Compound & Space group & Method & Remark & Result \\
\hline
Ta$_2$Fe$_3$Al & P4/mmm & LDA & doubtful: it includes the strain energy of another functional's geometry & formation energy -0.38 eV per atom \\
LiMg$_3$Hf$_4$Co$_6$ & Pm & r2SCAN & - & density 8.728 g/cm³; mean distance to the nearest neighbour 2.561 Å; lattice constant a 7.316 Å; lattice constant b 4.278 Å; lattice constant c 7.407 Å; β of the conventional cell 109.6 ° \\
Fe$_5$Ge & P$\bar{3}$m1 & SCAN & doubtful: it includes the strain energy of another functional's geometry & formation energy -0.13 eV per atom \\
Ti$_2$HfZrRh$_{12}$ & I4/mmm & PBEsol & - & formation energy -0.67 eV per atom \\